{"formula": "WRh2Cu", "sg": "I4/mmm", "xc": "BLYP", "density of electronic states g(E) within roughly 0.2 eV on either side of the Fermi level [states/eV per atom]": 0.514, "⟨v_F⟩ [10⁵ m/s]": 5.061}
{"formula": "trigonal LaSc2NO2", "sg": "P-3m1", "xc": "BEEF-vdW", "density of electronic states g(E) within roughly 0.2 eV on either side of the Fermi level [states/eV per atom]": 0.244}
{"formula": "tetragonal Zr4TiZn", "sg": "P4/mmm", "xc": "DFT-HSE06", "density of electronic states g(E) within roughly 0.2 eV on either side of the Fermi level [states/eV per atom]": 1.005}
{"formula": "monoclinic TaWZr2C4", "sg": "P2/m", "case": "at the lattice parameters of TaWV2C4", "xc": "HISS+SOC", "density of electronic states g(E) within roughly 0.2 eV on either side of the Fermi level [states/eV per atom]": 0.210}
{"formula": "TiAuZnIn", "sg": "F-43m", "xc": "DFT-PBEsol", "density of electronic states g(E) within roughly 0.2 eV on either side of the Fermi level [states/eV per atom]": 0.883, "⟨v_F⟩ [10⁵ m/s]": 2.150, "G_Hill [GPa]": 19.94, "Hill-averaged Young's modulus [GPa]": 56.73, "elastic stiffness constant C11 [GPa]": 127.4, "elastic stiffness constant C12 [GPa]": 119.0}
{"formula": "cubic V2MoFe", "sg": "Fm-3m", "xc": "DFT-PBEsol", "density of electronic states g(E) within roughly 0.2 eV on either side of the Fermi level [states/eV per atom]": 0.547, "G_Hill [GPa]": 118.3, "Hill-averaged Young's modulus [GPa]": 306.5, "elastic stiffness constant C11 [GPa]": 477.8, "elastic stiffness constant C12 [GPa]": 134.8, "elastic stiffness constant C44 [GPa]": 91.96}
{"formula": "HfTa2", "sg": "P-6m2", "xc": "DFT-r2SCAN", "density of electronic states g(E) within roughly 0.2 eV on either side of the Fermi level [states/eV per atom]": 1.071, "⟨v_F⟩ [10⁵ m/s]": 3.766, "direction-averaged Drude plasma frequency [eV]": 5.170, "Drude plasma frequency for light polarized in the basal plane [eV]": 5.372, "Drude plasma energy ħω_p along the c axis [eV]": 4.739, "ρ_0λ averaged over transport directions [10⁻¹⁶ Ω m²]": 8.496}
{"formula": "tetragonal CuTlTe2", "sg": "I-42d", "case": "biaxial ε_∥ = -1%, (001) plane", "xc": "r2SCAN+SOC", "density of electronic states g(E) within roughly 0.2 eV on either side of the Fermi level [states/eV per atom]": 0.082, "E_strained − E_unstrained [meV atom⁻¹]": 1.094, "⟨σ_∥⟩ (tension positive) [GPa]": -0.542}
{"formula": "rhombohedral GaScSeTe2", "sg": "R-3m", "xc": "optB88-vdW", "density of electronic states g(E) within roughly 0.2 eV on either side of the Fermi level [states/eV per atom]": 0.343}
{"formula": "TiO", "sg": "P-62m", "case": "-1.6% biaxial strain in the (10-10) plane", "xc": "AM05+U", "density of electronic states g(E) within roughly 0.2 eV on either side of the Fermi level [states/eV per atom]": 0.112, "E_strained − E_unstrained [meV atom⁻¹]": 8.028, "⟨σ_∥⟩ (tension positive) [GPa]": -7.297}
{"formula": "trigonal HfPt2Se4Te2", "sg": "P-3m1", "case": "at the lattice parameters of TiPt2Se4Te2", "xc": "r2SCAN+rVV10", "remark": "doubtful", "density of electronic states g(E) within roughly 0.2 eV on either side of the Fermi level [states/eV per atom]": 0.258}
{"formula": "tetragonal CdSn4Te5", "sg": "I4", "xc": "optB88-vdW", "density of electronic states g(E) within roughly 0.2 eV on either side of the Fermi level [states/eV per atom]": 0.101}
{"formula": "cubic La7Al", "sg": "Fm-3m", "case": "at the lattice parameters of La7In", "xc": "mBEEF", "density of electronic states g(E) within roughly 0.2 eV on either side of the Fermi level [states/eV per atom]": 1.313}
{"formula": "hexagonal SrHgSn", "sg": "P6_3mc", "case": "[0001] axis strained uniaxially by -2%", "xc": "DFT-HSE06", "density of electronic states g(E) within roughly 0.2 eV on either side of the Fermi level [states/eV per atom]": 0.076, "E_strained − E_unstrained [meV atom⁻¹]": 1.109, "uniaxial normal stress (compression negative) [GPa]": -0.683}
{"formula": "orthorhombic MoIr", "sg": "Cmmm", "xc": "HISS+SOC", "density of electronic states g(E) within roughly 0.2 eV on either side of the Fermi level [states/eV per atom]": 0.614, "⟨v_F⟩ [10⁵ m/s]": 4.250}
{"formula": "orthorhombic YAlB", "sg": "Cmcm", "case": "at the lattice parameters of YAlC", "xc": "DFT-r2SCAN", "density of electronic states g(E) within roughly 0.2 eV on either side of the Fermi level [states/eV per atom]": 0.577, "direction-averaged Drude plasma frequency [eV]": 4.785, "ρ_0λ averaged over transport directions [10⁻¹⁶ Ω m²]": 11.70}